Q: What does r²SCAN+rVV10 give for wurtzite AlN alloyed with Sr and Si at 4.17% and 4.17% of the cation sites, respectively (cell and ions relaxed to zero stress, single Al44Sr2Si2N48 SQS cell)?
A: The average Born effective charge of N perpendicular to the c axis is -2.56 e and the average Born effective charge of N along the c axis is -2.70 e.

Q: What does RPBE//r²SCAN+rVV10 give for the removal of one surface atom as Ru(g) on initially bare RuAl(110), after adsorbing 8.0 H per nm² (1.00 nm² cell) (remark: not checked against measurements; an upper bound; r2SCAN+rVV10's magnetism here may be an artefact)?
A: The ΔE_removal at the most favorable site found, with any ligands drawn from the surface is 6.72 eV.

Q: What does ωB97M-V with measured sublimation enthalpies and rev-vdW-DF2's formation energy of the solid give for the reaction 3 Rh(C2H4)2Cp(g) + 4 SiH3CH3(g) → Rh3Si4(s) + 3 CpH(g) + 8 C2H4(g) + 13/2 H2(g) (remark: this method missed its lab check)?
A: The change in enthalpy on reaction, ΔH, at 298 K is -2.64 eV.

Q: What does PBEsol give for the band of the antisymmetric N-H stretch of NH2 bonded to Si (one mode per cell) at the reacting site after the step NH3(g) → NH2* + H* (at two bonded surface atoms (bare Si and bare Si)) on otherwise H-passivated (110) surface of Si (1.3 nm² per periodic cell) (remark: not checked against measurements; the product may have lower forms)?
A: The infrared intensity per cell for polarization perpendicular to the surface is 0.0 km/mol.

Q: What does HSE06 on r²SCAN geometries give for bismuth-doped SiGe (F-43m) with a dopant concentration of 7.3×10²⁰ atoms/cm³ (3.12% of the silicon replaced) (neutral dopants arranged periodically in an ordered alloy, fixed undoped r2SCAN cell, without spin-orbit interaction) (remark: not checked against measurements)?
A: The ΔE of the lowest split CBM level (doped minus undoped) is -0.088 eV, the Bloch spectral weight of the lowest-lying level of the split CB edge is 87 %, the conduction band edge shift ΔEc on doping (second-lowest split level) is 0.079 eV and the CB-edge spectral weight in the 2nd-lowest split level is 8 %.

Task: estimate the RPBE//r²SCAN+rVV10 result for the reaction Ti(OCH3)4* + 4 H* (on O) → Ti vacancy holding 4 H + Ti(OCH3)4(g) at a top Ti atom (originally bonded to 5 O) on bare anatase TiO2(101) (1.55 nm² slab cell) (remark: not checked against measurements; a state may be metastable).
Answer: desorption energy (E_des) of the etch product 0.09 eV

Q: What does PBEsol give for cubic W [Im-3m, cubic] (under uniaxial tension along [211], all other stress components relaxed)?
A: The true stress at 15% elongation is 31.3 GPa, the true stress at 15.8% elongation is 31.5 GPa, the true stress at 17.5% elongation is 31.0 GPa and the true stress at 20% elongation is 24.6 GPa.

Task: estimate the harmonic transition-state theory on rev-vdW-DF2 result for the reaction Al(CH3CH(CH2)CH3)Br2* → Al(CH3CH(CH2)CH3)Br* + Br* on Al-terminated Al3Ti(110) (remark: this method missed its lab check on barriers).
Answer: log10(kf/s⁻¹) at 200 °C 11.5, log10(kf/s⁻¹) at 300 °C 11.7, log10(kf/s⁻¹) at 400 °C 11.9, log10 of the backward rate constant in site⁻¹ s⁻¹ at 300 °C and unit coverages 12.2 and common logarithm of the reaction probability per molecule striking the surface from the gas at 300 °C 0.0

Q: What does r²SCAN+rVV10 give for a shorted capacitor of wurtzite Al0.67Sc0.33N (0001) on Pt(111) and under Al(111) (8 cation planes thick, ordered alloy with zigzag chains of the rarer cation, fcc Pt and fcc Al strained to fit the film, abrupt single-domain model, polarized toward the top interface, at the interface that the polarization points toward) (remark: not checked against measurements)?
A: The d(outermost film cations–first electrode plane) is 2.73 Å, the out-of-plane buckling of the electrode's atomic layer adjacent to the film is 0.03 Å, the Bader charge per unit area of the electrode half nearer the interface is -2.66 e/nm², the ⟨q_Bader⟩ of the film's outermost N atoms is -2.24 e and the signed distance from the film's outermost cation plane to its outermost nitrogen atom (outward positive) is -0.50 Å.

Q: What does r2SCAN give for the (11-25)[1-100] symmetric tilt grain boundary in hcp Os (remark: not checked against measurements)?
A: The interfacial work of separation is 5.58 J m-2.

Q: What does B3LYP-D4/C-PCM with no outer waters give for [WO2Cl2(H2O)2](aq) (distorted octahedron, spin multiplicity 1)?
A: The minimum bond length r_min(W–Cl) is 2.371 Å, the W–Cl bond length (max) is 2.376 Å, the W–O_oxo distance is 1.720 Å, the min. W–water bond length is 2.300 Å and the longest W–O(aqua) distance is 2.324 Å.

Task: estimate the optB88-vdW//rev-vdW-DF2 result for the elementary step CH2CH* → CH2C* + H* at the Al/Co-terminated (110) surface of CoAl (remark: not checked against measurements).
Answer: ΔE of reaction with adsorbates at infinite separation -0.47 eV

Q: What does HSE06 ΔSCF on r²SCAN geometries give for an O atom (neighbours Zn at 1.92 Å (which has 4 O), Zn at 1.96 Å (4 O), In at 2.27 Å (5 O), In at 2.27 Å (6 O); 2.49 Å from the defect) at an O vacancy (charge +2; the missing O was bonded to 2 In and 1 Zn; nearest metals In at 2.2 Å, Zn at 2.5 Å, Ga at 2.9 Å, In at 3.4 Å and Zn at 3.5 Å) in amorphous InGaZnO4 generated with a cooling rate of 3 K/ps (remark: not checked against measurements; a learned potential made the glass; without the cell's charged background, about 0.2 eV higher per unit of positive charge)?
A: The O 1s core-level binding energy shift relative to the O average in the defect-free film is 0.38 eV.

Q: What does r²SCAN-D4//ωB97X-D3(BJ) give for the gas-phase dissociation AlOBr → AlBr + O (remark: not checked against measurements)?
A: The 0 K bond dissociation energy is 4.58 eV.

Q: What does HSE06-D3(BJ)//r²SCAN+rVV10 give for the reaction O-MoOCl3* + H2S → O-MoOCl2(SH)* + HCl (co-reactant's ligand exchange; following O-H* + MoOCl4 → O-MoOCl3* + HCl; the grafted Mo is bonded to one O of the surface) on hydroxylated α-cristobalite SiO2(101) with 4.9 single silanols per nm² (in-plane supercell area 1.63 nm²) (remark: r2SCAN+rVV10 missed its lab check on barriers)?
A: The activation energy from the adsorbed state is 0.57 eV, the ΔETS with reactants at infinite separation as reference is 0.08 eV, the ΔE‡_rev (adsorbed products) is 0.19 eV and the overall energy barrier including desorption (largest rise from any state to a later one) is 0.66 eV.

Task: estimate the LDA on r²SCAN+rVV10 geometries result for a shorted metal-ferroelectric-metal structure of Pca2_1 Hf0.5Zr0.5O2(001) with Mo(110) as top and bottom electrodes (8 cation planes thick, ordered alloy, bcc Mo strained to fit the film, abrupt single-domain model, polarization counted from cubic fluorite, with 1 O added for each outermost cation at its top interface, polarized toward the top interface) (remark: not checked against measurements).
Answer: out-of-plane E-field in the film (negative if depolarizing) 0.0 MV/cm

Task: estimate the r2SCAN result for MnP-type ZrTe [Pnma] (r2SCAN structure, axes b < c < a).
Answer: G/A (ballistic) across (111) 0.194 ×10¹⁵ S/m²

Q: What does HSE06 give for Sn on Se's site in 2H-MoSe2 [P63/mmc]?
A: The (0/-) defect level above the top of the valence band is 0.62 eV, the (0/-) defect level below the bottom of the conduction band is 0.80 eV, the (-/2-) defect level above the top of the valence band is 0.99 eV and the (-/2-) defect level below the bottom of the conduction band is 0.42 eV.

Q: What does DD-r²SCAN give for Zr on Hf's site next to a vacancy of O in monoclinic HfO2 [P21/c] (on the O site with 3 Hf neighbours at a mean 2.08 Å, net spin 0 μB at charge +2 and 1 μB at charge +1) (remark: such values missed their lab check)?
A: The Franck–Condon shift dFC in charge state +2, from the geometry of charge state +1 is 1.25 eV, the HR factor, q = +2, starting at the q = +1 geometry is 38, the ħω_eff, charge state q = +2, along the +2/+1 configuration coordinate is 28 meV, the Franck–Condon shift dFC in charge state +1, from the geometry of charge state +2 is 1.24 eV, the HR factor, q = +1, starting at the q = +2 geometry is 37 and the ħω_eff, charge state q = +1, along the +2/+1 configuration coordinate is 29 meV.

Q: What does r²SCAN-D4/SMD//B3LYP-D4 give for the aqueous cleavage of the Si-N bond of Si(CH3)(NH2)2-NHSiH3 (a cluster model of SiCN) by water (helped by H3PO4) (3 further explicit waters, etchant at 1 mol/L, an alternative to the lowest path found, associative path) (remark: this method missed its lab check; ωB97M-V's Si-N barriers are far below those from measured etch rates)?
A: The largest free energy barrier at 25 °C measured from the reactants or any preceding minimum is 43.4 kJ mol⁻¹.

Q: What does HISS give for V_O near the SiO2/4H-SiC interface, polar (0001) and (000-1) faces (5.2 Å into the amorphous SiO2 from interface 1, the Si face, (0001), of 4H-SiC against SiO2, total charge 0, reaction: Si-Si + H2 → Si-H + H-Si) (remark: one path at one site in one model; not checked against measurements)?
A: The energy of the initial state with respect to the neutral site plus free H2 is 0.09 eV, the ΔETS vs. neutral site + H2(g) is 2.17 eV and the final-state energy, EFS, with the bare neutral site and H2 in the gas phase as the energy zero is -1.53 eV.

Task: estimate the RPBE on r²SCAN geometries result for interstitial Co in TiB2 [P6/mmm] (remark: not checked against measurements; may not be converged with the cell's size).
Answer: E_sol(Co) vs. bulk Co 6.89 eV

Task: estimate the r²SCAN on r²SCAN+rVV10 geometries result for the reaction Ta-O + H2 → Ta-H + H-O of one molecule with one Ta-O bond in non-crystalline Ta2O5 (breaking one 1.92 Å bond, chosen for its low saddle-point energy, between an attacked Ta with 5 O ligands and a leaving O linking 2 Ta at an angle of 132°) (remark: not checked against measurements; a learned potential made the glass; the search is unsure in glasses with a metal).
Answer: relative energy ΔE of the reactant complex (free gas + empty glass = 0) 0.24 eV

Task: estimate the PBEsol on r²SCAN geometries result for Ge on the Ti site (GeTi) in tetragonal Ti2N [P4_2/mnm, tetragonal] (chemical potentials bounded by the elemental phases or spontaneous vacancy formation, competing compounds not considered) (remark: not checked against measurements).
Answer: Ge impurity formation energy in the Ti-rich limit, referenced to bulk Ge 3.52 eV and Ge impurity formation energy in the N-rich limit, referenced to bulk Ge 1.31 eV

Task: estimate the HSE06 (relaxed in HSE06) result for O_i defect in amorphous In-Ga-Zn oxide, cation ratio In:Ga:Zn = 2:1:1 (peroxo site, q = 0 geometry: d(O–Ga) = 2.09 Å, d(O–In) = 2.29 Å, d(O′–In) = 2.18 and 2.19 Å) (remark: a learned potential made the glass; not checked against measurements, and a related check on crystals missed; the RPA puts such levels lower in energy; one site in one model).
Answer: (0/2-) defect level below the bottom of the conduction band 0.82 eV

Task: estimate the r2SCAN result for Cu (fcc) sigma-7 (321)[-111] symmetric tilt grain boundary with C solute (one impurity atom per 0.96 nm²) (remark: not checked against measurements).
Answer: free-surface segregation energy from an interstitial site in bulk Cu (negative if bound), solute left where the cleavage finds it -0.57 eV

Q: What does scalar-relativistic r²SCAN give for the P + Sc system (two neutral atoms in free space) (lowest-energy electronic state found)?
A: The energy of the second-lowest electron configuration found relative to the lowest at r = 0.15 Å is 0.51 eV, the energy of the second-lowest electron configuration found relative to the lowest at r = 0.2 Å is 0.46 eV, the energy of the second-lowest electron configuration found relative to the lowest at r = 0.25 Å is 0.25 eV, the energy of the second-lowest electron configuration found relative to the lowest at r = 0.3 Å is 0.48 eV, the energy of the second-lowest electron configuration found relative to the lowest at r = 0.35 Å is 0.79 eV and the energy of the second-lowest electron configuration found relative to the lowest at r = 0.7 Å is 0.21 eV.

Q: What does HSE06 give for B at an interstitial site (B_i) in tetragonal ZrO2 [P4_2/nmc, tetragonal] (Δμi = 0 for all elements, relative to the elemental phases) (remark: a lower state may be missing; not checked against measurements)?
A: The defect formation enthalpy with the Fermi energy at midgap is -1.82 eV, the stable charge state q at midgap EF is 3 e, the formation energy at the VBM for charge state +3 is -10.42 eV and the formation energy at the VBM for charge state -1 is 9.30 eV.

Q: What does ωB97M-V/C-PCM//B3LYP-D4 give for HF2⁻-induced splitting of Si(OH)F2-OSiH3 (SiO2 model cluster) at its Si–O bond under aqueous conditions (no further explicit waters, etchant at 1 mol/L, associative path) (remark: this method missed its lab check; with so few waters the separated reactants lie too high, so the etchant seems too reactive)?
A: The Gibbs free energy of the reactant complex relative to the separated reactants at 25 °C is -4.6 kJ mol⁻¹, the free energy of the Si–F bond-forming transition state TS1 relative to the isolated reactants at 25 °C is 5.3 kJ mol⁻¹, the free energy ΔG of the reaction intermediate referenced to infinitely separated reactants (adduct, 25 °C) is -23.1 kJ mol⁻¹, the G_rel of transition state 2 (H transfer and Si–O bond rupture, 25 °C, zero at the isolated reactants) is 24.4 kJ mol⁻¹ and the G_rel of the product complex (25 °C, reference: infinitely separated reactants) is -34.6 kJ mol⁻¹.

Task: estimate the HSE06 (relaxed in HSE06) result for the F_O defect in amorphous Ga2O3 (remark: a learned potential made the glass; not checked against measurements).
Answer: site-to-site variation (standard deviation) of the +1/-1 defect level 0.20 eV

Q: What does ωB97M-V//ωB97X-D3(BJ) give for gaseous CrO2Br⁺ (singlet, cation of: bromodioxochromium) (remark: a ground state's spin is unsure)?
A: The ΔE_elec(triplet − singlet) is -0.12 eV.

Q: What does HSE06 on r²SCAN+rVV10 geometries give for the 180° domain wall on (31-40) in wurtzite AlN (an IDB* with a kink every 3½ cells, whose step moves those kinks) (remark: not checked against measurements; small changes of the gap are unreliable)?
A: The computed VBM–CBM gap (of a single domain, on the supercell's k-mesh) is 5.63 eV, the computed VBM–CBM gap (with the walls, on the supercell's k-mesh) is 5.51 eV, the E_VBM − E_VBM(single domain) is 0.10 eV and the Ec − Ec(single domain) is -0.02 eV.